hybrid DFT (HSE06) predicts that a Si-on-C substitution (Si$_{\mathrm{C}}$) (site 2 of 3) in titanium vanadium aluminum carbide Ti$_{4}$VAl$_{2}$C$_{3}$ [R3m] (sublattice concentration 1/12) has a substitutional energy of 4.26 eV.
rVV10 predicts that a S-on-Te substitution (STe) in CuAlSeTe [Cc] (sublattice concentration 1/10) (remark: doubtful: it includes the strain energy of another functional's geometry) has a substitutional energy of -1.04 eV.
MACE-MPA-0 (machine-learned potential) gives Hg substituting for Al (site 3 of 4) in GaAl2N2As [P3m1] (1 in 16) a substitutional energy of 5.03 eV.
PET-MAD-S 1.6 (machine-learned potential) gives a Ge-on-Au substitution (GeAu) in TiAu$_{4}$ intermetallic [C2/m] (sublattice concentration 1/24) a substitutional energy of 0.90 eV.
hybrid DFT (HSE06) predicts that B substituting for C in HfTa2AlC2 [P63/mmc] (1 in 16) has a substitutional energy of 0.56 eV.
PET-OMat-S (machine-learned potential) gives a Bi-on-Sb substitution (BiSb) in pyrochlore calcium pyroantimonate (sublattice concentration 1/8) a substitutional energy of 2.46 eV.
DFT (r2SCAN) predicts that Li substituting for Co in MnCo2Ge [Fm-3m] (1 in 16) has a substitutional energy of 0.71 eV.
hybrid DFT (HSE06) predicts that a Br-on-Se substitution (BrSe) (site 4 of 4) in KLaGeSe$_{4}$ [P2$_{1}$] (sublattice concentration 1/16) (remark: doubtful: it includes the strain energy of another functional's geometry) has a substitutional energy of 0.78 eV.
r2SCAN+rVV10+SOC gives an In-on-Si substitution (InSi) in strontium platinum silicide SrPt$_{3}$Si$_{2}$ [P6/mmm] (sublattice concentration 1/12) (remark: doubtful: it includes the strain energy of another functional's geometry) a substitutional energy of 0.32 eV.
SevenNet-0 (machine-learned potential) predicts that a Gd-on-Th substitution (GdTh) in rubidium calcium thorium selenide Rb$_{2}$CaThSe$_{4}$ [P2/m] (sublattice concentration 1/4) has a substitutional energy of 0.55 eV.
DFT (LDA) predicts that a Pt-on-Sn substitution (PtSn) in stannite-type Cu$_{2}$HgSnSe$_{4}$ (sublattice concentration 1/4) (remark: doubtful: it includes the strain energy of another functional's geometry) has a substitutional energy of 1.97 eV.
DFT (r2SCAN) gives Re substituting for Cu in Ba2CuO3 [Immm] (1 in 5) (remark: doubtful) a substitutional energy of -0.92 eV.
PET-OMat-S (machine-learned potential) gives a Mg-on-Sc substitution (MgSc) (site 1 of 2) in scandium copper carbide Sc$_{8}$CuC$_{4}$ [P$\bar{1}$] (sublattice concentration 1/16) a substitutional energy of 0.82 eV.
DFT (r2SCAN) gives In on the Si site in tetragonal BeAg₂SiTe₄ [I-4, no. 82] (sublattice concentration 1/4) a substitutional energy of -0.36 eV.
hybrid DFT (HSE06) predicts that a Cd-on-Ir substitution (CdIr) in potassium sodium iridium hydride K$_{2}$NaIrH$_{6}$ [Fm$\bar{3}$m] (sublattice concentration 1/4) (remark: doubtful: it includes the strain energy of another functional's geometry) has a substitutional energy of 5.21 eV.
PET-OMat-S (machine-learned potential) gives a S-on-P substitution (SP) (site 2 of 2) in Ta$_{5}$As$_{2}$P$_{3}$ [P$\bar{6}$m2] (sublattice concentration 1/9) a substitutional energy of 0.22 eV.
SOGGA gives a S-on-Se substitution (SSe) in beryllium zinc selenide BeZnSe$_{2}$ [P$\bar{4}$m2] (sublattice concentration 1/16) (remark: doubtful: it includes the strain energy of another functional's geometry) a substitutional energy of -0.38 eV.
DFT-PBEsol gives a Se-on-Cl substitution (SeCl) in KO$_{2}$Cl [Cmcm] (sublattice concentration 1/8) a substitutional energy of -1.51 eV.
AM05 gives a Pd-on-Ni substitution (PdNi) (site 1 of 3) in parkerite-type Ni$_{3}$Bi$_{2}$Se$_{2}$ (sublattice concentration 1/12) (remark: doubtful: it includes the strain energy of another functional's geometry) a substitutional energy of -0.21 eV.
DFT (r2SCAN) gives a Pd-on-Ti substitution (PdTi) in NiAs-type titanium(II) selenide [P6$_{3}$/mmc] (sublattice concentration 1/18) a substitutional energy of 1.53 eV.
r2SCAN+SOC gives a Si-on-Pt substitution (SiPt) in L12 TiPt$_{3}$ [Pm$\bar{3}$m] (sublattice concentration 1/24) a substitutional energy of 1.68 eV.
AM05 predicts that a Se-on-P substitution (SeP) (next to 3 Al and 1 In) in InAl$_{3}$PAs$_{3}$ [P3m1] (sublattice concentration 1/6) (remark: doubtful: it includes the strain energy of another functional's geometry) has a substitutional energy of 0.49 eV.
PET-OMat-S (machine-learned potential) predicts that an Au-on-Co substitution (AuCo) in cobalt distannide [I4/mcm] (sublattice concentration 1/8) has a substitutional energy of 0.20 eV.
DFT (LDA) gives a W-on-Sn substitution (WSn) in copper zinc tin sulfide [I$\bar{4}$2m] (sublattice concentration 1/5) (remark: doubtful: it includes the strain energy of another functional's geometry) a substitutional energy of 1.44 eV.
hybrid DFT (HSE06) gives a Cl-on-Br substitution (ClBr) in francium manganese bromide FrMnBr$_{3}$ [P6$_{3}$/mmc] (sublattice concentration 1/18) (remark: not the ground state) a substitutional energy of -0.34 eV.
MACE-MPA-0 (machine-learned potential) gives a Hg-on-Al substitution (HgAl) (site 4 of 5) in InAl$_{5}$As$_{4}$Sb$_{2}$ [P3m1] (sublattice concentration 1/20) a substitutional energy of 1.08 eV.
r2SCAN+D3(BJ) predicts that a Mg-on-Mo substitution (MgMo) in monoclinic zinc molybdenum oxide (sublattice concentration 1/4) has a substitutional energy of 7.38 eV.
SCAN+rVV10 gives I substituting for Cl (3-fold site) in CsBeCl3 [C2/m] (1 in 18) (remark: doubtful: it includes the strain energy of another functional's geometry) a substitutional energy of 1.36 eV.
PET-OMat-S (machine-learned potential) gives Li on a lattice site (LiPd) in fcc palladium (sublattice concentration 1/27) a substitutional energy of -1.16 eV.
DFT-PBEsol gives a Pb-on-Sn substitution (PbSn) (site 3 of 3) in PdSn$_{4}$ intermetallic [C2/m] (sublattice concentration 1/24) a substitutional energy of 0.24 eV.
DFT-PBEsol predicts that Te substituting for I in RbKBrI [P4/mmm] (1 in 8) has a substitutional energy of 2.88 eV.
DFT (LDA) gives C substituting for N in Hf4InGaN2 [P-6m2] (1 in 8) (remark: doubtful: it includes the strain energy of another functional's geometry) a substitutional energy of 1.89 eV.